First-principles data

Within GGA-PBE, the (100) O<sub>4</sub>TiV surface (space group Cmmm) (9.7 Å slab) is found to have a work function of 5.87 eV. P substituting for Te (6-fold site) in a sheet of Bi2Te3 (1 in 21) was studied in GGA-PBE, where its work function equals 5.36 eV. A (10-10) film of MnZnTe2 (about 11 Å thick, with Se for the outermost Te) was studied in PW91, where its work function equals 5.01 eV. A film, in (0001) orientation, of Co<sub>2</sub>Fe (~12 Å slab cut parallel to {111} of the cubic parent structure, with Ir occupying the outermost Co sites) was studied in PW91, where its work function equals 5.25 eV. Within GGA-PBE, the (110) fcc Co surface (9.8 Å slab) (remark: doubtful) is found to have a work function of 4.46 eV. Experimentally, Co (fcc, Fm-3m) has a work function of 5 eV. Within LDA, a 2D sheet of NbS<sub>4</sub>Se<sub>2</sub>Sn<sub>2</sub> (space group Cm) (1-layer) (remark: doubtful) is found to have a work function of 5.76 eV. The (111) surface of Mo (space group Im-3m) (5.4 Å film) was studied in GGA-PBEsol, where its work function equals 4.10 eV. When it is measured, the work function is 4.36 eV (bcc, single crystal, (111) face). Within GGA-PBEsol, the (100) MoSi<sub>6</sub>W<sub>2</sub> surface (space group C2/m) (5.9 Å slab) is found to have a work function of 4.98 eV. Within GGA-PBEsol, the (100) CoNiSi<sub>4</sub> surface (space group Pmmn) (7.5 Å slab) is found to have a work function of 5.06 eV. Within r2SCAN+rVV10, the (100) PdSi<sub>2</sub>Ti surface (space group Pmn2<sub>1</sub>) (7.8 Å slab) is found to have a work function of 4.53 eV. Within GGA-PBEsol, a film, in (111) orientation, of Au (approximately 12 Å thick, with Cu on the outermost Au sites) is found to have a work function of 4.49 eV. Within GGA-PBE, the (001) surface of CrB (space group Cmcm) (5.8 Å film) (remark: doubtful) is found to have a work function of 4.60 eV. In experiments on CrB (Cmcm), the work function is 3.03 eV (298 K). Within GGA-PBE, the (11-20) FNiV surface (space group R3m) (3.9 Å slab) is found to have a work function of 4.10 eV. Within LDA, the (010) AsNbPTa surface (space group Imm2) (3.4 Å slab) (remark: doubtful) is found to have a work function of 5.13 eV. the (100) Al<sub>4</sub>CuRu surface (space group I422) (9.0 Å slab) was studied in vdW-DF-C09, where its work function equals 4.22 eV. Within GGA-PBE, a film, in (010) orientation, of Si<sub>2</sub>TiZr (around 14 Å in thickness, indices relative to the ordered structure's axes, outermost Zr exchanged for Ta) is found to have a work function of 3.52 eV. Within GGA-PBEsol, a (111) film of Ni (about 10 Å thick, with Fe for the outermost Ni) is found to have a work function of 5.33 eV. the (001) ε-FeSi-type NiSi surface (9.0 Å slab) was studied in GGA-PBEsol, where its work function equals 4.80 eV. Measurements on NiSi (Pnma) find a work function of 4.84 eV. The (110) surface of Ta2VC3 (space group I4/mmm) (4.4 Å film) was studied in GGA-PBE, where its work function equals 3.47 eV. A film, in (10-10) orientation, of AuPdSn<sub>2</sub> (approximately 15 Å thick, with In on the outermost Sn sites) was studied in GGA-PBE, where its work function equals 3.91 eV. the (11-20) InP<sub>3</sub>Sb<sub>2</sub> surface (space group P-6m2) (9.2 Å slab) was studied in GGA-PBEsol, where its work function equals 4.44 eV. the (100) GePd<sub>2</sub>Si surface (space group Pmn2<sub>1</sub>) (5.2 Å slab) was studied in LDA, where its work function equals 4.82 eV. Within GGA-PBEsol, the (110) surface of Mn2CoNi (space group P4/mmm) (6.1 Å film) is found to have a work function of 4.74 eV. Within GGA-PBEsol, the (100) surface of LaPt2GeSi (space group P4/nmm) (8.7 Å film) is found to have a work function of 4.10 eV.